| Crystal | Space group | Case | Theory | Remark | Result |
|---|---|---|---|---|---|
| bare Mo(110) | - | band of the rock of CH3 bonded to three Mo (the higher in wavenumber of 2 such; one mode per cell) at the reacting site after the step GaMe3 → GaMe2* + Me*, 1.1 nm² cell | r²SCAN+rVV10 | not checked against measurements; the product may have lower forms | IR intensity per cell from the dynamic dipole normal to the surface 0.0 km/mol |
| alpha-quartz O2Si | P3_221 | sulfur-zirconium pair (S_O–Zr_Si), spin-polarized, total moment 1 μB at charge state +1 and 0 μB at charge state 0 | HISS | it has rearranged away from the named sites; one vibration describes it poorly; such barriers missed their lab check, and real ones can be far lower | classical hole trapping barrier from configuration-coordinate potential energy curves, defect charge 0 before capture 0.64 eV; hole capture barrier from Marcus theory (initial charge state 0) 0.29 eV |
| reaction Al(CH3CH(CH2)CH3)3* → Al(CH3CH(CH2)CH3)2* + CH3CH(CH2)CH3* on Al/Ni-terminated NiAl(110) precovered with 1.8 CH3CH(CH2)CH3 per nm² | - | 1.64 nm² of surface per periodic cell | harmonic transition-state theory on rev-vdW-DF2 | this method missed its lab check on clean surfaces' barriers; may be too fast, as any rise to the separated fragments isn't counted | log10 of the probability of reaction per impinging gas molecule at 300 °C, provided the layer does not block it 0.0 |
| TiO2(101) (anatase, clean surface) | - | Xe atom (no bond to the surface) of reacted XeF2 (split into Xe (with no bond to the surface) and 2 × F (on Ti)), surface coverage 0.86 nm⁻² | PBEsol ΔSCF on r²SCAN+rVV10 geometries | not checked against measurements; other products may be lower | Xe 3d5/2 binding energy shift relative to Xe bonded to 2 F in gas-phase XeF2 -4.66 eV |
| polar orthorhombic (Pca21) HfO2 with N on 3.12% of the anion sites and F on 3.12% of the anion sites | - | stress-free, Hf32O60N2F2 cell, lowest unconstrained path found for polarization reversal in 32 formula units | GGA-PBEsol | not checked against measurements | polarization reversal barrier 60.9 meV per formula unit |
| GaN | - | beryllium-vacancy pair (Be_Ga–V_Ga), charge -1, spin 3/2, about C1 symmetry, nucleus: N with 3 Ga at 1.92 to 1.93 Å, 3.62 Å from the atom with the most spin, mean of 2 alike | r²SCAN on HSE06 geometries | - | ¹⁴N nuclear quadrupole coupling constant 3.49 MHz; spin density integrated over the atom's Voronoi cell 0.763 electrons |
| Si0.5Ge0.5(100)-(2×1), with one Cl on each dimer atom | - | etch step Cl(g) → Cl (on its neighbour Si), with none of the surface's bonds parted (the first reaction of Cl• near the Si-Si back bond of (*GeCl)(*Si)2SiCl), near the site: one Si atom starts bonded to Si at 2.35, Ge at 2.38, Ge at 2.40, Ge at 2.40 Å, 1.22 nm² cell | r²SCAN+rVV10 | its electronic state is in doubt; one random arrangement of the alloy; the etchant has already bound at the start; the saddle may be that of another motion; without the halogen atom's spin-orbit coupling | ZPVE correction to the saddle-point energy relative to isolated reactants 0.01 eV |
| Pd2Si | P-62m | vacancy-mediated gold diffusion, substitutional on the Pd site, paired with V_Pd | optB86b-vdW on r²SCAN geometries | not checked against measurements; activation energies built on it missed their lab check | migration energy along [001] 1.05 eV; upper bound on the migration barrier for three-dimensional diffusion 1.24 eV; highest saddle-point energy for solute jumps, relative to the most stable solute–vacancy pair 0.86 eV |
| amorphous Al2O3 on amorphous InGaZn4O7 | - | O atom (bonded to 3 In at 2.07 to 2.15 Å; 2.4 Å from the defect's centre; 2.6 Å into the amorphous InGaZn4O7 from the interface) at an O vacancy (charge 0; 1.4 Å into the amorphous InGaZn4O7 from the interface) in a stack | r²SCAN ΔSCF on HSE06 geometries | atoms' shifts narrowly missed their lab check; one small model of the interface | O 1s binding energy shift with respect to the same atom without the defect 0.12 eV |
| ruthenium interstitial in amorphous La2O3 | - | mean over the most stable site of each cell | PBEsol on r²SCAN geometries | not checked against measurements; a learned potential made the glass; this method may prefer other sites | (4+/3+) charge transition level above the VBM 0.80 eV |
| the gas-phase protolysis Co(CH2CHCH2)(CO)3 + (CH3)2NNH2 → Co(CH3N(CH3)NH)(CO)3 + CH3CHCH2 | - | - | ωB97X-D3(BJ) | - | ΔS of reaction at 1 bar and 298 K 7.9 J/(mol K); zero-point energy correction to the reaction enthalpy -3.4 kJ mol⁻¹ |
| Mo diffusion along the coincidence interface of Ru(0001) with Ta-terminated WC-type TaN(0001) | - | matched at 16:13 surface cells, rotated by 13.9°, TaN strained by 2.2% and 2.2% | r²SCAN | this method missed its lab check; an idealized interface; metastable, as the host can rebuild around the defect | vacancy-mediated migration barrier of substitutional Mo on Ru sites along [2-1-10], as an Mo–vacancy pair 2.78 eV; vacancy-mediated migration barrier of substitutional Mo on Ru sites along [01-10], as an Mo–vacancy pair 2.78 eV |
| OH/H-terminated Ge(100)-(2×1) (one of each per dimer, all OH on the same side of the dimer row) | - | Zr atom (in C6H18N3Zr; bonded to 3 N, and to O of the surface) of the adsorbed product of the step O-H* + Zr(NMe2)4 → O-Zr(NMe2)3* + HNMe2, surface coverage 0.78 nm⁻² | r²SCAN on r²SCAN+rVV10 geometries | the product may have lower forms | ground-state q_Bader(Zr) 2.40 e; QTAIM charge of Zr in the presence of the core hole, including the hole's charge 2.32 e; ΔN_Bader of the adsorbate (core-hole state minus ground state, overestimates charge transfer) 0.30 |
| InN | P6_3mc | WZ, (0001)[2-1-10] shear loading, other σij = 0 | GGA-PBEsol | not checked against measurements | engineering shear strain γ at the ideal shear strength 26.6 % |
| reconstructed clean m-HfO2(001) surface, subsequently with O exchanged for 2 F (11.4 per nm²) | - | recoil ejection of HfF from the surface, Hf at z_top − 1.22 Å (z_top = highest atom), HfF kicked as one unit along the outward normal with its shared ligands, bonded to the surface via 2 Hf-O, 4 Hf-F and 1 F-Hf, A = 1.06 nm², T = 0 K, 20.23 eV recoil, single trajectory, fragment = kicked atoms + ligands that went with them − any that came off | r²SCAN molecular dynamics | may be off, as the trajectory didn't conserve energy well | restoring force on the departing fragment at 131.63 fs 0.04 eV/Å; restoring force on the departing fragment at 159.53 fs 2.83 eV/Å; restoring force on the departing fragment at 192.32 fs 0.90 eV/Å; restoring force on the departing fragment at 231.48 fs -1.87 eV/Å; restoring force on the departing fragment at 271.25 fs 0.47 eV/Å; restoring force on the departing fragment at 310.25 fs 1.05 eV/Å |
| a-InGaZnO4 model prepared by cooling at 3 K/ps | - | Ga atom (with a share of the trapped electrons; neighbours O at 1.89, 1.95 and 1.95 Å; nearest metal In at 2.66 Å; 1.56 Å from the defect) at an O vacancy holding one H (charge -1; as H on metal; the missing O was bonded to 1 In, 1 Ga and 1 Zn; nearest metals Ga at 1.6 Å, In at 1.9 Å, Zn at 1.9 Å, Ga at 3.2 Å and In at 3.5 Å) | r²SCAN ΔSCF | not checked against measurements; a learned potential made the glass; metals trap two of the electrons, and in HSE06 such forms are almost never as stable as charge +1; includes a lasting rearrangement of the glass; without the cell's charged background, about 0.2 eV higher per unit of positive charge | ΔBE(Ga 2p) relative to the Ga mean in the defect-free film -0.15 eV |
| Rh(EtCp)(cod) adsorbed on Rh(211) precovered with 7.9 NH per nm² | - | 1.78 nm² cell, cod: 1,5-cyclooctadiene | optB88-vdW//rev-vdW-DF2 | the same calculation in rev-vdW-DF2 missed its lab check on clean surfaces; an adsorbate's ring lies on the surface, and has nearly left its metal; an adsorbed state may be short-lived; it binds differently on the clean surface | shift in adsorption energy vs. the clean surface (positive if weaker) 2.00 eV |
| monoclinic (P21/c) Hf0.5Zr0.5O2 with Ho on 12.5% of the cation sites and compensating vacancies on 3.12% of the O sites | - | stress-free, one quasi-random Hf14Zr14Ho4O62 cell | GGA-PBEsol | - | mean static k value at fixed strain 19.0; lowest principal static dielectric constant at constant strain 16.4; second-largest principal static permittivity at constant strain 19.4; maximum principal static dielectric constant, strain-clamped 21.3 |
| tetragonal SrTiO3 | I4/mcm | Mo on Ti's site, charge 0, spin 1, about C4h symmetry, nucleus: O with 1 Mo at 1.96 Å, 1 Ti at 1.97 Å and 2 Sr at 2.70 to 2.71 Å, 1.96 Å from the atom with the most spin, mean of 4 alike | HSE06 | some of the distortion may be the host's own | Fermi contact hyperfine coupling a_iso of ¹⁷O 1.76 MHz; anisotropic part b of the ¹⁷O hyperfine interaction (A∥ = a_iso + 2b) -3.10 MHz; ¹⁷O quadrupole coupling constant -1.32 MHz; asymmetry parameter η 0.86; spin density integrated over the atom's Voronoi cell 0.041 electrons; spin-up minus spin-down p occupation in the atom's PAW sphere 0.007 electrons |
| Al(N(CH3)2)2(Me-amd) adsorbed on Al-terminated RuAl(100) | - | Me-amd: N,N'-dimethylacetamidinate | r²SCAN+rVV10//rev-vdW-DF2 | the same calculation in rev-vdW-DF2 missed its lab check on binding energies | Gibbs adsorption energy within the harmonic approximation at 400 °C and 10 Pa -0.26 eV |
| amorphous In-Ga-Zn-O (In:Ga:Zn = 1:4:1) | - | Zn atom (bonded to 4 O at 1.90 to 2.19 Å), non-defective cell, melt-quench realization 7 | LAK on r²SCAN geometries | such values missed their lab check; a learned potential made the glass | ⁶⁷Zn NMR quadrupolar coupling parameter C_Q 38.1 MHz |
| free sheet of graphene | - | one impact of a neutral 25 eV F atom, 0° off-normal, 0 K slab, initial line of flight 1.10 and 1.11 Å from two C atoms of the top layer, depth z positive into the slab from the outermost host atom | r²SCAN molecular dynamics | one trajectory, not a mean | kinetic energy of the substrate at t = 145.5 fs 11.08 eV |
| non-crystalline In-Ga oxide of metal composition In:Ga = 3:1 | - | O atom (bonded to 2 In and 1 Ga; to 3 In and 1 Ga without the defect; 2.52 Å from the defect) at an O vacancy with one H 3.7 Å away (charge -1; as H on metal; the missing O was bonded to 2 In and 1 Ga; the metals nearest to the vacant site are In at 2.0 Å, In at 2.0 Å, In at 3.4 Å, In at 3.4 Å and In at 3.5 Å) | r²SCAN | such values missed their lab check; a learned potential made the glass; metals trap two of the electrons, and in HSE06 such forms are almost never as stable as charge +1 | ¹⁷O quadrupolar coupling constant C_Q 3.45 MHz; electric field gradient asymmetry parameter 0.32 |
| beta-Ga2O3 | C2/m | Ag on Ga's site, charge -1, spin 1/2, on the Ga site with 6 O at a mean 2.00 Å, about C1 symmetry, nucleus: O with 2 Ga at 1.81 to 1.90 Å and 1 Ag at 2.15 Å, 2.15 Å from the atom with the most spin | PBEsol on HSE06 geometries | - | Fermi contact hyperfine coupling a_iso of ¹⁷O -37.5 MHz; anisotropic part b of the ¹⁷O hyperfine interaction (A∥ = a_iso + 2b) -20.8 MHz; ¹⁷O quadrupole coupling constant 4.74 MHz; spin density integrated over the atom's Voronoi cell 0.130 electrons |